| compound | space group | system | theory | remark | result |
|---|---|---|---|---|---|
| Al_In-H complex near the a-Al₂O₃/a-In₃GaZn₂O₈ interface | - | 0.1 Å into the a-Al₂O₃ from interface 1 | DFT-r2SCAN | one site in one model; one charge is only metastable; the glass itself may hold the carrier; includes a wider rearrangement of the stack; the same calculation in HSE06 missed its lab check | (+2/+1) charge transition level above the VBM of amorphous In₃GaZn₂O₈ -0.45 eV |
| non-crystalline In-Zn oxide of metal composition In:Zn = 1:5 | - | Zn atom (bonded to 4 O; 3.77 Å from the defect) at an O vacancy with one H 2.6 Å away (charge +1; as H on metal; the missing O was bonded to 1 In and 3 Zn; the metals nearest to the vacant site are Zn at 2.4 Å, Zn at 2.6 Å, Zn at 2.7 Å, In at 2.9 Å and Zn at 3.1 Å) | DFT-r2SCAN | such values missed their lab check; a learned potential made the glass; includes a lasting rearrangement of the glass; the sign means little, as η is near 1 | nuclear quadrupole coupling constant C_Q of ⁶⁷Zn -16.5 MHz; asymmetry parameter η of the electric field gradient tensor 0.91 |
| Ge4Se3S | P-1 | interstitial Pd, an ordered alloy | r2SCAN+rVV10 | - | Bader charge on Pd for defect charge state q = +2 -0.06 e; Bader charge on Pd for defect charge state q = 0 -0.13 e |
| HCHO* → HCO* + H* on Rh(111) precovered with 11.9 F/nm² | - | in-plane cell area 1.01 nm² | harmonic transition-state theory on optB88-vdW//rev-vdW-DF2 | the same calculation in rev-vdW-DF2 missed its lab check on clean surfaces' barriers; an adsorbed state may be short-lived; the barrier may be too high, as the path starts above the reactants' lowest state; only an estimate, as no saddle converged | lg(k_rev/s⁻¹) at 300 °C, site-normalised, unit coverages 11.5 |
| wurtzite BeO | P6₃mc | Ag in an interstitial position | DFT-HSE06 | a lower state may be missing; the guest may have taken a host atom's site; the carriers may be the host's own; a further charge may be stable; this method missed its lab check | lowest stable charge state q -1 e |
| MgAl2O4 spinel | Fd-3m | Si on Mg's site, with the pure elements as reservoirs | rev-vdW-DF2 with HSE06 band edges | not checked against measurements | formation energy for EF in the middle of the band gap 0.92 eV; most stable charge state with the Fermi level at midgap 2 e |
| reconstructed bare monoclinic HfO₂(001) with O then replaced by 2 F at 8.5 per nm² | - | recoil ejection of HfF from the surface, single trajectory, 6.349 eV kick to the whole HfF group along the outward normal (1 Hf-O and 5 Hf-F surface bonds, Hf 1.57 Å below the topmost atom), 1.06 nm² cell at 0 K, fragment taken as the kicked atoms with the ligands they carried, less any lost on the way | r2SCAN molecular dynamics | may be off, as the trajectory didn't conserve energy well | peak force opposing the fragment's departure 3.68 eV/Å; height gained by the departing fragment at the maximum pull-back force 0.68 Å |
| α-cristobalite SiO₂(101) slab with single (Q3) silanols at a coverage of 4.9 nm⁻² | - | Cl atom (bonded to W; accepting an H bond from O; one of 2 alike) of intact adsorbed WCl5, adsorbed at an areal density of 0.61/nm² | HSE06 ΔSCF on r2SCAN+rVV10 geometries | its lab check passed, but had no case like this | Cl 2p3/2 BE (vs. E_vac of the adsorbate-free surface, one-point calibration to experiment) 204.42 eV |
| α-Ga2O3 (R-3c) with Zr on 1.56% of the Ga sites (6.5×10²⁰ cm⁻³) | - | periodic array of neutral dopants, at the undoped r2SCAN lattice, no spin-orbit coupling | LAK on r2SCAN geometries | the same calculation in HSE06 missed its lab check | calculated Δ(EC − EV) of the pristine host with the same density n of jellium-compensated electrons -0.006 eV; electron optical mass in the jellium-doped pure host at equal carrier density 0.376 m₀; unscreened ħω_p (undoped host, same electron count, jellium background) 1.54 eV |
| rutile GeO₂ | - | Ge-site Cu, charge +1, spin 2, about C2v symmetry, nucleus: Cu with 6 O at 1.90 to 1.98 Å, part of the defect and with the most spin | r2SCAN on HSE06 geometries | transition-metal guests' couplings missed their lab check; not a gapped ground state in this method; the orbital term is left out, and may be large | axial hyperfine parameter b of copper-63 (A∥ = a_iso + 2b) -9.19 MHz |
| bare Pt(111) | - | O atom (bonded to 3 Pt of the surface) of reacted N2O (split into N2 (on Pt) and O (on Pt)), coverage 0.94 per nm² | r2SCAN ΔSCF on r2SCAN+rVV10 geometries | other products may be lower | O 1s binding energy (referenced to the Fermi level, calibrated to one measured line) 529.93 eV |
| reaction Al(dmap)Cl2* → Al(dmap)Cl* + Cl* on Al/Cu-terminated θ-CuAl2(101) | - | dmap: 1-dimethylamino-2-propoxide | optB88-vdW//rev-vdW-DF2 | this method puts whole depositions too far uphill | energy of reaction with all species adsorbed separately -0.07 eV |